Relaxed structures from a DFT study of the aqueous cleavage of the Ti-O bond of Ti(OH)3-OTi(OH)3 (a cluster model of TiO2) by HF2⁻; 1 further explicit water

They can include metastable forms and fragments. Learned potentials proposed many of the starting structures.

The reactants' complex (2 F, 9 H, 8 O and 2 Ti atoms, charge -1, singlet), relaxed in B3LYP-D4 in a continuum of water:
21
pbc="F F F"
O 1.424 -1.439 -1.364
Ti 0.78 0.165 -1.902
O -1.014 0.087 -2.148
O 1.551 0.688 -3.481
O 1.106 1.34 -0.549
Ti 0.7 1.51 1.217
O -1.109 1.589 1.335
O 1.337 0.052 2.079
O 1.46 2.997 1.972
F 0.858 -2.341 1.057
F -1.424 -2.658 1.112
O -2.491 -0.42 0.096
H 1.231 -1.826 -0.47
H -1.625 -0.118 -1.394
H 2.51 0.712 -3.629
H -1.685 0.887 0.936
H 1.176 -0.871 1.75
H 1.226 3.906 1.723
H -0.369 -2.523 1.092
H -2.18 -1.275 0.478
H -3.46 -0.462 0.09

The products' complex (2 F, 9 H, 8 O and 2 Ti atoms, charge -1, singlet), relaxed in B3LYP-D4 in a continuum of water:
21
pbc="F F F"
O -1.25 0.568 2.042
Ti -1.646 1.16 0.357
O -3.208 2.122 0.417
O -0.348 2.242 -0.248
O -1.766 -0.278 -0.764
Ti 1.162 -2.034 0.884
O 1.805 -1.117 -0.379
O -0.569 -2.484 0.491
O 0.232 -0.611 -2.539
F 2.169 -3.545 1.159
F 1.095 -0.949 2.391
O 2.225 1.546 -0.253
H -0.43 0.075 2.246
H -4.088 1.718 0.34
H 2.133 0.556 -0.268
H 0.876 -0.793 -1.806
H -1.107 -0.359 -1.51
H -1.112 -1.815 0.012
H 0.528 0.225 -2.932
H 0.631 2.026 -0.226
H 2.669 1.746 0.585

An intermediate (2 F, 9 H, 8 O and 2 Ti atoms, charge -1, singlet), relaxed in B3LYP-D4 in a continuum of water:
21
pbc="F F F"
O 2.752 -1.501 1.746
Ti 1.639 -0.738 0.484
O 2.466 0.758 -0.124
O 1.357 -1.934 -0.934
O 0.051 -0.384 1.13
Ti -1.49 0.78 1.132
O -1.365 1.826 -0.168
O -2.391 -0.927 0.163
O -1.128 -1.873 -1.951
F -3.233 0.876 1.836
F -0.82 1.767 2.576
O 1.011 2.937 -0.777
H 2.42 -1.992 2.514
H 1.145 3.67 -0.156
H -1.933 -1.284 -0.658
H -1.141 -1.223 -2.67
H 1.975 1.593 -0.36
H -3.329 -0.823 -0.059
H 2.086 -2.196 -1.518
H -0.182 -1.907 -1.648
H 0.11 2.576 -0.558

An intermediate (2 F, 9 H, 8 O and 2 Ti atoms, charge -1, singlet), relaxed in B3LYP-D4 in a continuum of water:
21
pbc="F F F"
O -0.901 1.73 0.821
Ti -0.797 0.334 1.929
O -1.267 0.778 3.651
O -1.894 -0.997 1.369
O 0.934 -0.282 1.87
Ti 2.233 -0.522 0.637
O 2.566 1.065 -0.124
O 1.58 -1.607 -0.653
O -0.041 -0.201 -2.314
F 0.52 2.087 -1.245
F 3.737 -1.225 1.378
O -2.317 -1.319 -1.282
H -0.355 1.909 -0.015
H -2.298 -2.254 -1.536
H 1.003 -1.195 -1.352
H 0.159 0.72 -1.974
H -1.171 1.677 4.006
H 1.806 1.546 -0.589
H -2.075 -1.149 0.401
H 0.096 -0.175 -3.273
H -1.517 -0.921 -1.706

An intermediate (2 F, 9 H, 8 O and 2 Ti atoms, charge -1, singlet), relaxed in B3LYP-D4 in a continuum of water:
21
pbc="F F F"
O -0.823 -0.658 -3.015
Ti 0.005 -0.647 -1.341
O 1.814 -1.094 -1.169
O -0.587 -2.359 -0.776
O -0.788 0.221 -0.001
Ti -1.037 0.246 1.883
O 0.098 1.979 1.905
O -1.342 -1.854 1.668
O -2.566 0.779 2.232
F -0.179 -0.232 3.482
F 1.499 2.629 0.037
O 0.729 1.335 -1.954
H -0.84 0.152 -3.546
H 1.079 1.882 -1.166
H -0.192 -3.183 -1.098
H 0.515 2.259 2.733
H -1.051 -2.202 0.766
H -0.947 -2.427 2.343
H 0.719 2.26 1.102
H 2.485 -0.45 -1.441
H 1.409 1.364 -2.644

The products' complex (2 F, 9 H, 8 O and 2 Ti atoms, charge -1, singlet), relaxed in B3LYP-D4 in a continuum of water:
21
pbc="F F F"
O 1.675 3.719 0.827
Ti 1.089 2.201 0.47
O -0.565 1.846 1.317
O 0.801 1.951 -1.383
O 2.254 0.82 1.018
Ti -0.54 -2.017 -0.435
O -0.824 -3.397 0.765
O -0.536 -0.284 -1.895
O -1.508 -0.574 0.91
F 0.099 -3.029 -1.841
F -2.319 -2.083 -1.07
O 1.024 -1.381 0.174
H -2.444 -0.468 0.681
H -0.156 -3.567 1.449
H -1.432 -0.023 -2.156
H -1.152 0.352 1.072
H 3.128 0.913 1.422
H -0.035 0.565 -1.724
H -1.017 2.435 1.938
H 0.921 2.626 -2.066
H 1.537 -0.605 0.525
